Calculated properties

Calculations on monoclinic SnPbSeTe (space group P2/m) (1/1 superlattice) with PBEsol yield a Sn–neighbour distance averaged over the 6 closest atoms of 3.099 angstrom and a Pb–neighbour distance averaged over the 6 closest atoms of 3.100 angstrom.
With PBEsol, we obtain for orthorhombic TiSnO4 (space group Cmmm) (1/1 superlattice) a Sn–neighbour distance averaged over the 6 closest atoms of 2.061 angstrom.